Computed values

formula, symmetry, system, method, remark, result
monoclinic InGaZnO4 (IGZO), P2/m, "(O_i–Al_Ga) defect complex, Ga and Zn ordered in rows, charge 0, on the O site with 1 Ga at 1.94 Å and 3 In at 2.21 to 2.23 Å, atom: O with 1 Al at 1.84 Å, 2 Zn at 1.97 Å, 1 Ga at 2.01 Å and 1 O at 2.37 Å, 1.8 Å from the defect", r²SCAN ΔSCF, such values missed their lab check, O 1s binding energy shift with respect to the corresponding site in the pristine bulk -0.02 eV; O 1s core-level shift with respect to the site-averaged pristine bulk value 0.05 eV; initial-state contribution to the O 1s core-level shift relative to the same site in the perfect crystal -0.25 eV; core-hole screening component of the oxygen 1s XPS chemical shift vs. the same crystallographic site in the defect-free crystal 0.23 eV
HfO2 on Si(001) with an interfacial SiO2 layer, -, O atom (bonded to 2 Si at 1.62 to 1.64 Å with an angle of 177°; 2.6 Å from the defect's centre; 0.2 Å into the Si from the Si/SiO2 interface at the channel's lower face) at an O vacancy (charge 0; 0.9 Å into the amorphous SiO2 from the Si/SiO2 interface at the channel's lower face) in a stack, PBEsol ΔSCF on HSE06 geometries, atoms' shifts narrowly missed their lab check; one small model of the interface; includes this model's interface dipole, "O 1s XPS peak shift on the binding-energy scale, measured from the mean position inside the defect-free amorphous SiO2 covering the top of the channel -1.25 eV; initial-state part of the O 1s shift (relative to the mean line inside the amorphous SiO2 on the channel's upper face without the defect) -0.18 eV; final-state (screening) part of the O 1s shift (relative to the mean line inside the amorphous SiO2 on the channel's upper face without the defect) -1.07 eV"
pristine rhodium (111) substrate, -, "O atom (bonded to S, and to Rh of the surface) of intact adsorbed SOCl2, surface coverage 1.01 nm⁻²", r²SCAN ΔSCF on r²SCAN+rVV10 geometries, "not checked against measurements; at best metastable, as a reacted form is lower", "O 1s binding energy shift relative to O bonded to S in gas-phase SOCl2 (work function of the adsorbate-free surface added) -3.02 eV; initial-state component of the O 1s binding energy shift with respect to O bound to S in gaseous SOCl2, vacuum-referenced by adding the adsorbate-free surface's work function 0.14 eV; electronic relaxation part of the work-function-corrected oxygen 1s XPS shift vs. O attached to S in SOCl2 vapour (Φ of the adsorbate-free surface added) -3.16 eV"
"indium zinc oxide (amorphous, 5 In per 1 Zn)", -, "O atom (of a hydroxyl; neighbours In at 2.14 Å (which has 5 O), In at 2.22 Å (6 O), In at 2.33 Å (5 O); H at 1.001 Å; 1.0 Å from the defect) at interstitial H (charge +1; as a hydroxyl; nearest metals In at 2.5 Å, In at 2.6 Å, In at 2.7 Å, In at 2.9 Å and In at 3.0 Å)", LAK ΔSCF on r²SCAN geometries, "a learned potential made the glass; without the cell's charged background, about 0.2 eV higher per unit of positive charge", O 1s BE shift vs. mean O BE of the defect-free film 1.97 eV